First-principles data

crystal & space group & theory & harmonic mean of the directional hole effective masses [m_e] \\
\hline
trigonal SnPtS4 & P-3m1, #164 & AM05 & 1.394 \\